First-principles data

Compound	Space group	Method	Electronic DOS in a window of about ±0.2 eV centered on the Fermi energy [states/eV per atom]	Spin polarization ratio near the Fermi energy [%]	Maximum site-projected spin moment [Bohr magnetons]	experiment
FeCo	Pm-3m, No. 221	DFT-PBEsol	0.740	-65.66	2.683	ordered moment 2.9 μB (for Fe)